Calculations on Nb5VCoCu (Pmm2) with HSE06 hybrid DFT (remark: doubtful: it includes the strain energy of another functional's geometry) yield an E_f of 0.12 eV per atom.

Calculations on AgAuS (C2/c) with optB88-vdW yield a computed band gap of 0.46 eV.